Relaxed structures from a DFT study of the Ga vacancy at the Ga core of the 30° Shockley partial in GaSb (F-43m)

They can include metastable forms and reference structures, such as a clean host or a free molecule. Learned potentials proposed many of the starting structures, and made any amorphous part.

The defect in the dipole's cell (Ga287Sb288, charge -3), relaxed in r2SCAN:
575
Lattice="23.1983 -21.2788 1.0439 21.9976 21.2788 -0.9209 0 0 17.3492" pbc="T T T"
Sb 13.517 10.195 -0.395
Ga 16.043 11.082 -0.254
Ga 31.085 11.057 -0.309
Sb 18.608 6.644 -0.199
Sb 26.14 6.621 -0.16
Ga 21.121 7.521 -0.162
Ga 28.64 7.495 -0.215
Sb 28.599 10.15 -0.223
Sb 21.086 10.175 -0.179
Ga 23.595 11.053 -0.171
Sb 16.064 13.741 -0.238
Ga 18.579 14.648 -0.159
Ga 26.09 14.589 -0.165
Sb 23.718 3.085 -0.075
Ga 18.676 3.991 -0.125
Ga 26.216 3.966 -0.099
Sb 23.588 13.709 -0.137
Sb 26.114 17.245 -0.089
Sb 18.622 17.304 -0.103
Ga 21.149 18.172 -0.038
Sb 14.02 -0.478 0.15
Ga 23.837 0.431 0.054
Ga 16.463 0.455 0.059
Ga 14.036 -3.142 0.305
Ga 29.072 -3.097 0.259
Sb 34.254 -3.851 0.415
Ga 11.612 -6.83 0.503
Ga 34.211 -6.529 0.52
Sb 11.627 -4.215 0.509
Sb 9.081 -7.588 0.642
Ga 6.602 -3.131 0.772
Ga 36.79 -2.856 0.884
Sb 6.647 -0.452 0.935
Ga 4.206 0.478 1.044
Ga 42.036 0.421 1.084
Sb 44.551 -0.443 1.166
Sb 36.907 -0.189 1.154
Sb 4.56 3.121 1.304
Ga 7.113 3.99 1.374
Ga 37.38 4.032 1.53
Sb 7.177 6.653 1.476
Sb 37.356 6.677 1.669
Ga 9.713 7.511 1.688
Ga 12.257 11.123 1.745
Sb 12.361 3.05 1.83
Ga 32.385 7.544 1.8
Sb 32.349 10.189 1.83
Sb 34.884 3.171 1.862
Ga 14.867 3.985 1.948
Sb 14.813 6.645 1.859
Sb 29.903 6.623 1.943
Sb 17.312 10.188 1.927
Sb 10.368 -0.672 2.006
Ga 29.973 3.963 2.014
Sb 22.38 6.628 2.015
Ga 17.333 7.53 1.954
Ga 24.885 7.504 2.009
Sb 24.847 10.158 1.993
Ga 27.348 11.034 1.953
Ga 19.826 11.075 1.984
Sb 19.831 13.733 2.01
Sb 27.333 13.687 1.983
Ga 22.344 14.609 2.042
Sb 19.948 3.095 2.067
Sb 27.479 3.085 2.073
Ga 22.453 3.974 2.08
Sb 22.389 17.265 2.119
Ga 24.896 18.154 2.107
Sb 25.14 -0.453 2.214
Sb 32.528 -0.426 2.164
Ga 20.101 0.446 2.243
Ga 27.638 0.429 2.174
Ga 22.732 -17.277 2.346
Sb 17.612 -0.446 2.288
Ga 12.736 0.442 2.262
Sb 20.246 -18.178 2.352
Sb 22.828 -14.617 2.429
Ga 25.331 -13.729 2.441
Ga 22.828 -6.639 2.44
Sb 22.771 -3.984 2.37
Ga 17.753 -3.101 2.395
Ga 25.275 -3.106 2.373
Ga 17.841 -13.711 2.495
Sb 17.851 -11.058 2.529
Sb 25.365 -11.069 2.472
Ga 20.347 -10.176 2.475
Ga 27.877 -10.186 2.517
Sb 20.327 -7.521 2.458
Sb 27.875 -7.527 2.49
Ga 15.314 -6.663 2.538
Sb 15.272 -4.007 2.483
Sb 30.356 -3.978 2.471
Ga 32.869 -3.046 2.504
Ga 30.39 -6.635 2.569
Ga 10.336 -3.263 2.615
Sb 32.943 -11.088 2.68
Ga 12.857 -10.229 2.665
Sb 12.836 -7.583 2.696
Sb 35.481 -7.478 2.724
Ga 34.886 0.603 2.673
Ga 7.827 -6.717 2.827
Sb 7.84 -4.072 2.885
Ga 38.013 -6.599 2.958
Sb 38.056 -3.941 3.008
Ga 8.109 0.453 2.994
Ga 40.603 -3.078 3.138
Sb 3.036 -0.456 3.215
Sb 40.845 -0.422 3.325
Ga 0.552 0.45 3.261
Ga 38.328 0.385 3.362
Sb 8.43 3.07 3.528
Sb 38.525 3.084 3.715
Ga 36.125 7.552 3.849
Ga 10.995 3.891 3.92
Sb 10.995 6.582 3.89
Sb 13.518 10.193 3.942
Ga 33.663 4.151 3.985
Sb 33.603 6.765 3.99
Ga 13.515 7.515 4
Ga 31.103 11.046 4.023
Sb 18.603 6.635 4.139
Ga 28.651 7.508 4.116
Sb 28.605 10.162 4.111
Ga 16.041 11.085 4.081
Sb 16.054 13.749 4.101
Sb 16.154 3.096 4.16
Sb 31.231 3.087 4.173
Ga 18.671 3.979 4.215
Ga 26.219 3.966 4.236
Sb 26.151 6.622 4.174
Ga 21.116 7.517 4.175
Sb 21.088 10.174 4.153
Ga 23.598 11.054 4.165
Sb 23.601 13.712 4.196
Ga 18.579 14.622 4.185
Ga 26.107 14.596 4.17
Sb 26.152 17.256 4.243
Ga 31.286 0.403 4.337
Sb 23.722 3.088 4.26
Sb 18.626 17.278 4.268
Ga 21.147 18.162 4.307
Sb 28.81 -0.456 4.406
Sb 21.398 -0.447 4.398
Ga 23.887 0.437 4.375
Ga 16.295 0.45 4.427
Sb 23.988 -18.163 4.504
Ga 19.013 -17.3 4.548
Ga 26.505 -17.267 4.526
Ga 21.509 -3.1 4.529
Sb 13.794 -0.474 4.544
Sb 19.077 -14.63 4.641
Sb 26.59 -14.608 4.613
Ga 21.569 -13.734 4.605
Sb 21.594 -11.072 4.64
Ga 24.098 -10.187 4.637
Sb 24.085 -7.529 4.618
Ga 26.595 -6.651 4.643
Ga 19.074 -6.643 4.628
Sb 19.017 -3.989 4.562
Sb 26.544 -3.995 4.566
Ga 14.009 -3.124 4.646
Ga 29.054 -3.102 4.604
Ga 29.111 -13.724 4.679
Sb 29.155 -11.059 4.7
Ga 16.605 -10.182 4.706
Sb 16.581 -7.531 4.695
Sb 14.121 -11.09 4.805
Ga 31.68 -10.17 4.821
Sb 31.7 -7.495 4.763
Sb 34.251 -3.864 4.75
Ga 11.55 -6.656 4.85
Ga 34.223 -6.545 4.856
Sb 11.523 -3.983 4.862
Sb 9.075 -7.581 4.979
Ga 6.664 -3.145 5.102
Ga 36.834 -3.053 5.203
Sb 6.914 -0.477 5.21
Ga 34.894 0.692 5.176
Ga 4.408 0.449 5.33
Sb 44.483 -0.449 5.534
Sb 37.206 -0.444 5.649
Ga 41.985 0.44 5.58
Sb 4.59 3.108 5.63
Ga 7.129 3.981 5.692
Sb 7.188 6.646 5.802
Ga 37.363 4.042 5.914
Sb 37.364 6.685 6.001
Ga 9.719 7.506 6.019
Sb 34.886 3.191 6.095
Ga 12.256 11.114 6.084
Sb 12.321 3.03 6.186
Sb 14.8 6.627 6.201
Ga 32.369 7.565 6.19
Sb 32.345 10.204 6.192
Ga 14.847 3.96 6.292
Ga 29.959 3.973 6.317
Sb 22.384 6.628 6.349
Sb 29.892 6.632 6.285
Ga 17.324 7.516 6.289
Ga 24.889 7.502 6.341
Sb 17.31 10.175 6.258
Sb 24.846 10.156 6.329
Ga 27.347 11.029 6.292
Ga 19.828 11.059 6.318
Sb 19.84 13.716 6.347
Sb 27.327 13.681 6.328
Sb 32.753 -0.379 6.443
Sb 19.954 3.096 6.403
Sb 27.468 3.085 6.416
Ga 22.457 3.974 6.417
Ga 22.352 14.602 6.372
Ga 24.91 18.158 6.431
Ga 20.128 0.446 6.54
Sb 22.404 17.259 6.451
Sb 25.098 -0.457 6.584
Sb 17.646 -0.45 6.56
Ga 27.579 0.43 6.564
Sb 20.235 -18.172 6.718
Ga 22.74 -17.278 6.688
Sb 22.764 -3.989 6.713
Ga 17.755 -3.104 6.72
Ga 25.266 -3.11 6.714
Sb 22.818 -14.617 6.768
Ga 17.856 -13.72 6.826
Ga 25.325 -13.724 6.78
Sb 25.364 -11.064 6.809
Ga 20.347 -10.182 6.815
Sb 20.323 -7.526 6.801
Sb 27.884 -7.518 6.826
Ga 22.823 -6.644 6.781
Sb 15.275 -4.01 6.804
Sb 30.379 -3.957 6.804
Ga 32.901 -3.017 6.847
Ga 12.567 0.425 6.762
Sb 17.852 -11.065 6.865
Ga 27.88 -10.179 6.857
Ga 15.32 -6.665 6.866
Ga 30.405 -6.621 6.903
Sb 32.943 -11.093 7.017
Ga 12.855 -10.229 6.971
Sb 12.838 -7.585 6.964
Sb 35.473 -7.489 7.071
Ga 10.306 -3.26 7.141
Ga 7.822 -6.729 7.173
Ga 38.007 -6.632 7.32
Sb 7.817 -4.088 7.259
Sb 38.039 -3.973 7.407
Ga 40.585 -3.105 7.502
Sb 3.094 -0.45 7.473
Ga 0.608 0.45 7.55
Ga 7.936 0.479 7.498
Sb 10.29 -0.667 7.751
Sb 40.764 -0.445 7.777
Ga 38.269 0.471 7.925
Sb 8.391 3.091 7.885
Sb 38.51 3.133 8.099
Sb 10.983 6.586 8.232
Ga 36.122 7.547 8.196
Ga 10.973 3.9 8.27
Ga 33.669 3.996 8.318
Sb 33.633 6.657 8.318
Ga 13.508 7.512 8.339
Sb 13.517 10.187 8.281
Ga 16.046 11.062 8.416
Ga 31.083 11.058 8.37
Sb 16.07 13.72 8.441
Sb 16.172 3.094 8.496
Sb 31.194 3.113 8.5
Ga 18.676 3.991 8.549
Sb 18.609 6.643 8.475
Sb 26.139 6.621 8.516
Ga 21.122 7.518 8.51
Ga 28.638 7.497 8.462
Sb 21.088 10.172 8.493
Sb 28.598 10.151 8.453
Ga 23.596 11.051 8.502
Sb 23.591 13.707 8.537
Ga 18.592 14.607 8.521
Ga 26.091 14.588 8.509
Ga 31.421 0.465 8.588
Sb 23.717 3.086 8.602
Ga 26.216 3.967 8.579
Sb 26.116 17.245 8.587
Sb 18.648 17.261 8.609
Ga 21.17 18.156 8.641
Sb 28.919 -0.447 8.703
Ga 23.835 0.432 8.734
Ga 16.462 0.456 8.733
Sb 24 -18.166 8.838
Ga 26.519 -17.27 8.85
Sb 14.019 -0.477 8.824
Sb 21.342 -0.449 8.751
Ga 19.018 -17.288 8.921
Sb 26.593 -14.611 8.941
Sb 19.001 -3.988 8.902
Sb 26.552 -3.987 8.899
Ga 21.495 -3.102 8.868
Ga 29.065 -3.099 8.935
Sb 19.073 -14.623 8.99
Ga 21.572 -13.736 8.95
Ga 29.117 -13.737 9.009
Sb 21.597 -11.074 8.979
Sb 29.154 -11.069 9.035
Ga 16.595 -10.196 9.045
Ga 24.101 -10.186 8.976
Sb 16.565 -7.539 9.035
Sb 24.092 -7.527 8.954
Ga 19.058 -6.645 8.968
Ga 26.603 -6.644 8.979
Ga 14.035 -3.141 8.98
Sb 14.098 -11.076 9.142
Sb 31.691 -7.501 9.103
Sb 34.229 -3.874 9.104
Ga 31.677 -10.177 9.158
Ga 11.611 -6.83 9.182
Ga 34.212 -6.555 9.204
Sb 11.627 -4.214 9.186
Sb 9.08 -7.586 9.319
Ga 6.604 -3.132 9.446
Ga 36.788 -3.036 9.587
Sb 6.645 -0.452 9.606
Ga 4.203 0.476 9.717
Sb 44.587 -0.457 9.85
Ga 42.099 0.43 9.924
Sb 4.56 3.119 9.98
Ga 7.113 3.987 10.048
Sb 36.954 -0.403 10.072
Sb 7.175 6.649 10.152
Ga 37.345 4.022 10.342
Sb 37.359 6.669 10.351
Ga 9.711 7.505 10.363
Ga 12.255 11.108 10.422
Sb 12.36 3.05 10.505
Sb 34.851 3.199 10.52
Sb 14.812 6.643 10.535
Ga 32.381 7.549 10.493
Sb 32.349 10.192 10.511
Ga 14.867 3.984 10.623
Sb 29.9 6.627 10.622
Ga 17.332 7.528 10.628
Sb 17.311 10.184 10.605
Ga 27.346 11.035 10.629
Sb 10.366 -0.671 10.68
Sb 19.946 3.096 10.743
Ga 29.974 3.967 10.699
Sb 22.378 6.629 10.691
Ga 24.884 7.505 10.685
Sb 24.845 10.159 10.67
Ga 19.829 11.064 10.658
Sb 19.835 13.718 10.697
Sb 27.331 13.688 10.66
Ga 22.346 14.603 10.717
Sb 32.548 -0.439 10.834
Sb 27.48 3.085 10.752
Ga 22.451 3.975 10.756
Sb 22.392 17.258 10.807
Ga 24.897 18.152 10.784
Sb 25.141 -0.453 10.894
Ga 12.734 0.442 10.937
Ga 20.098 0.447 10.919
Ga 27.639 0.429 10.861
Ga 22.751 -17.281 11.027
Sb 22.769 -3.987 11.044
Ga 25.273 -3.107 11.049
Sb 17.61 -0.446 10.964
Sb 20.253 -18.179 11.069
Sb 22.823 -14.621 11.109
Ga 25.331 -13.734 11.117
Sb 25.362 -11.073 11.147
Sb 20.326 -7.528 11.132
Ga 22.826 -6.643 11.114
Sb 30.348 -3.979 11.144
Ga 17.752 -3.1 11.07
Ga 17.851 -13.73 11.186
Sb 17.851 -11.073 11.203
Ga 20.346 -10.185 11.152
Ga 27.875 -10.189 11.192
Sb 27.873 -7.53 11.164
Ga 15.313 -6.662 11.213
Ga 30.389 -6.638 11.246
Sb 15.271 -4.006 11.157
Ga 32.863 -3.063 11.209
Ga 12.859 -10.234 11.349
Ga 10.334 -3.26 11.291
Sb 32.939 -11.095 11.356
Sb 12.836 -7.587 11.374
Sb 35.476 -7.497 11.409
Ga 34.858 0.683 11.38
Ga 7.826 -6.716 11.504
Ga 38.015 -6.647 11.644
Sb 7.84 -4.071 11.562
Sb 38.062 -4.002 11.727
Ga 8.107 0.453 11.668
Ga 40.609 -3.111 11.836
Sb 3.041 -0.458 11.892
Ga 0.559 0.447 11.966
Sb 40.888 -0.465 12.087
Sb 8.428 3.069 12.203
Ga 38.374 0.301 12.257
Sb 38.533 3.03 12.458
Ga 10.994 3.89 12.595
Sb 10.993 6.58 12.566
Ga 36.138 7.526 12.556
Sb 13.516 10.19 12.622
Ga 33.678 4.138 12.703
Sb 33.61 6.753 12.671
Ga 13.513 7.513 12.677
Ga 31.102 11.046 12.705
Sb 16.153 3.097 12.836
Sb 18.601 6.637 12.816
Ga 28.649 7.509 12.796
Sb 21.086 10.174 12.833
Sb 28.604 10.163 12.788
Ga 16.04 11.082 12.76
Ga 23.595 11.055 12.841
Sb 16.052 13.741 12.797
Ga 26.104 14.596 12.846
Sb 23.722 3.089 12.935
Sb 31.239 3.085 12.853
Ga 18.669 3.981 12.891
Ga 26.219 3.966 12.914
Sb 26.15 6.623 12.85
Ga 21.114 7.518 12.852
Sb 23.599 13.712 12.875
Ga 18.576 14.621 12.865
Sb 26.151 17.256 12.922
Ga 31.322 0.403 13.022
Sb 18.613 17.268 12.978
Ga 21.13 18.159 12.985
Sb 28.836 -0.454 13.081
Sb 21.396 -0.447 13.072
Ga 23.885 0.437 13.052
Ga 16.293 0.451 13.103
Sb 23.985 -18.165 13.193
Ga 26.503 -17.27 13.201
Sb 19.017 -3.99 13.236
Sb 26.544 -3.995 13.239
Ga 21.509 -3.101 13.203
Sb 13.792 -0.473 13.219
Ga 19.01 -17.321 13.281
Sb 19.075 -14.647 13.336
Sb 26.586 -14.611 13.29
Ga 21.566 -13.742 13.291
Sb 21.592 -11.078 13.317
Ga 24.096 -10.19 13.313
Sb 24.085 -7.531 13.293
Ga 26.595 -6.651 13.319
Ga 19.074 -6.645 13.302
Ga 14.008 -3.124 13.321
Ga 29.055 -3.102 13.283
Ga 29.107 -13.729 13.353
Sb 29.149 -11.065 13.375
Ga 16.605 -10.186 13.38
Sb 16.581 -7.534 13.366
Sb 31.691 -7.507 13.439
Sb 34.242 -3.888 13.423
Sb 14.126 -11.109 13.482
Ga 31.673 -10.179 13.496
Ga 11.548 -6.654 13.525
Ga 34.208 -6.559 13.536
Sb 11.522 -3.981 13.536
Sb 9.074 -7.581 13.656
Ga 6.662 -3.144 13.778
Ga 36.798 -2.986 13.85
Sb 6.914 -0.476 13.885
Ga 35.062 0.625 13.895
Ga 4.409 0.449 14.01
Sb 44.483 -0.453 14.225
Sb 4.587 3.108 14.306
Ga 41.978 0.395 14.403
Ga 7.126 3.98 14.366
Sb 7.186 6.645 14.476
Sb 37.336 -0.503 14.56
Ga 37.447 3.972 14.74
Sb 37.38 6.636 14.695
Ga 9.716 7.507 14.694
Sb 34.936 3.154 14.777
Ga 12.251 11.121 14.759
Sb 12.321 3.032 14.862
Sb 14.799 6.628 14.878
Ga 32.378 7.552 14.874
Sb 17.307 10.18 14.939
Sb 32.348 10.195 14.867
Ga 14.847 3.962 14.968
Ga 29.965 3.971 14.998
Sb 22.382 6.629 15.026
Sb 29.895 6.63 14.959
Ga 17.322 7.521 14.967
Ga 24.887 7.503 15.017
Sb 24.844 10.157 15.006
Ga 27.345 11.03 14.968
Ga 19.825 11.065 14.998
Sb 19.834 13.721 15.03
Sb 27.326 13.682 15.003
Ga 22.346 14.607 15.05
Sb 32.81 -0.376 15.108
Sb 19.953 3.096 15.078
Sb 27.473 3.084 15.089
Ga 22.456 3.975 15.092
Sb 22.395 17.262 15.129
Ga 24.902 18.158 15.107
Sb 17.645 -0.451 15.234
Ga 20.127 0.446 15.214
Ga 27.59 0.428 15.234
Sb 25.105 -0.456 15.255
Sb 20.228 -18.188 15.447
Ga 22.717 -17.279 15.373
Sb 22.766 -3.988 15.387
Ga 17.756 -3.105 15.394
Ga 25.269 -3.109 15.389
Ga 12.567 0.426 15.438
Sb 22.819 -14.617 15.452
Ga 17.849 -13.716 15.517
Ga 25.323 -13.723 15.457
Sb 17.852 -11.062 15.538
Sb 25.364 -11.063 15.486
Ga 20.347 -10.18 15.492
Ga 27.879 -10.178 15.532
Sb 20.324 -7.524 15.475
Sb 27.885 -7.517 15.501
Ga 15.32 -6.666 15.538
Ga 22.824 -6.643 15.456
Sb 15.275 -4.011 15.477
Sb 30.383 -3.955 15.477
Ga 32.905 -3.017 15.521
Ga 12.857 -10.232 15.643
Sb 12.839 -7.588 15.634
Ga 30.404 -6.619 15.579
Sb 32.941 -11.094 15.692
Sb 35.473 -7.485 15.746
Ga 7.82 -6.728 15.848
Ga 10.305 -3.258 15.815
Sb 7.816 -4.086 15.935
Ga 37.997 -6.583 15.999
Sb 38.026 -3.937 16.069
Ga 40.561 -2.958 16.159
Sb 3.099 -0.45 16.152
Ga 0.613 0.444 16.234
Ga 7.935 0.48 16.174
Sb 10.29 -0.665 16.428
Sb 40.426 -0.297 16.419
Sb 8.39 3.093 16.56
Sb 38.566 2.844 16.826
Ga 10.973 3.903 16.945
Sb 10.984 6.589 16.907
Ga 36.129 7.548 16.864
Ga 33.7 3.953 17.003
Sb 33.648 6.628 16.99
Ga 13.508 7.519 17.015
Ga 31.44 0.46 17.244
Sb 16.172 3.094 17.171
Sb 31.207 3.108 17.172
Sb 21.344 -0.449 17.423
Sb 28.932 -0.446 17.37
Sb 23.998 -18.166 17.514
Ga 26.512 -17.27 17.525
Ga 21.497 -3.101 17.542
Ga 18.91 -17.252 17.605
Sb 26.593 -14.611 17.616
Ga 21.573 -13.716 17.627
Sb 24.097 -7.519 17.629
Ga 19.059 -6.643 17.642
Sb 19.002 -3.987 17.576
Sb 26.557 -3.983 17.574
Sb 19.085 -14.6 17.669
Ga 29.116 -13.735 17.683
Sb 21.605 -11.059 17.655
Sb 29.154 -11.067 17.71
Ga 16.594 -10.192 17.718
Ga 24.106 -10.175 17.652
Sb 16.565 -7.536 17.707
Ga 26.606 -6.639 17.654
Sb 14.098 -11.076 17.811
Ga 31.676 -10.171 17.831
Sb 31.694 -7.495 17.777
